Simulation summary

- gas-phase conversion of SiBr4 to PH2SiBr3 via protonolysis by PH3 with release of HBr: PW6B95-D3(BJ)//ωB97X-D3(BJ) (remark: the same calculation in ωB97M-V missed its lab check on activation energies) ΔH‡(298 K) relative to separated reactants on the singlet surface 137.9 kJ/mol
- gas-phase conversion of TaCl2F3 to TaCl3F2 via protonolysis by HCl with release of HF: ωB97M-V//ωB97X-D3(BJ) (remark: this method missed its lab check on activation energies; the saddle lies below the separated products) ΔH‡(298 K) relative to separated reactants on the singlet surface 20.0 kJ/mol
- gas-phase formation of WO(SiCl3)F3 and HF from WOF4 and SiHCl3 by silylation: ωB97M-V//ωB97X-D3(BJ) (ωB97X-V for some structures) (remark: not checked against measurements) ΔH‡(298 K) relative to separated reactants on the singlet surface 209.4 kJ/mol
- RhH(CO)3 + Si2H6 → RhH(SiH3)2(CO)3 (gas phase, oxidative addition): CCSD(T)//ωB97X-D3(BJ) (remark: the same calculation in ωB97M-V missed its lab check on activation energies; its basis overbinds saddles with such heavy atoms, so the barrier is probably too low) ΔH‡(298 K) relative to separated reactants on the singlet surface 20.2 kJ/mol
- the gas-phase abstraction W(CH3)6 + H → W(CH2)(CH3)5 + H2: r2SCAN-D4//ωB97X-D3(BJ) (remark: the same calculation in ωB97M-V missed its lab check on activation energies) enthalpic barrier at 298 K from infinitely separated reactants along the doublet reaction path -7.3 kJ/mol
- gas-phase ligand-exchange reaction CoCl2 + SiH2I2 → CoClI + SiH2ClI: ωB97M-V//ωB97X-D3(BJ) (remark: not checked against measurements) transition-state enthalpy relative to the free reactants at 298 K for the quartet pathway 12.7 kJ/mol
- gas-phase conversion of Si(CH3)(OH)3 to Si(OH)4 via protonolysis by H2O with release of CH4: ωB97M-V//ωB97X-D3(BJ) (remark: this method missed its lab check on activation energies) ΔH‡(298 K) relative to separated reactants on the singlet surface 152.6 kJ/mol
- gas-phase ligand-exchange reaction Ti(CH3)Cl3 + SiH(CH3)3 → TiH(CH3)Cl2 + SiCl(CH3)3: PBE0-D3(BJ)//ωB97X-D3(BJ) (remark: not checked against measurements) ΔH‡(298 K) relative to separated reactants on the singlet surface 87.2 kJ/mol
- gas-phase protonolysis SiH(CH3)2(N(CH3)2) + H2 → SiH2(CH3)(N(CH3)2) + CH4: r2SCAN-D4//ωB97X-D3(BJ) (remark: the same calculation in ωB97M-V missed its lab check on activation energies) ΔH‡(298 K) relative to separated reactants on the singlet surface 251.4 kJ/mol
- gas-phase reaction of Ru(CH2CHCH2)2(COD) and SiH2Cl2 yielding Ru(CH2CHCH2)(COD)Cl and SiH2ClCH2CHCH2, cod: 1,5-cyclooctadiene: PBE0-D3(BJ)//ωB97X-D3(BJ) (remark: not checked against measurements; part of the path wasn't followed, so the barrier may be higher) ΔH‡(298 K) relative to separated reactants on the singlet surface 126.0 kJ/mol
- gas-phase ligand-exchange reaction MoF6 + GeH4 → MoHF5 + GeH3F: PW6B95-D3(BJ)//ωB97X-D3(BJ) (remark: not checked against measurements) ΔH‡(298 K) relative to separated reactants on the singlet surface 102.7 kJ/mol
- gas-phase reaction CoCp(CO)2 + SiH(OSiH3)3 → CoH(CO)2 + Si(OSiH3)3(cyclo[CHCHCHCHCH]), second reactant: a molecular model of a hydride; surface modeled: silica: r2SCAN-D4//ωB97X-D3(BJ) (remark: not checked against measurements; the saddle lies below the separated products) activation enthalpy at 298 K relative to the separated reactants on the triplet surface 168.9 kJ/mol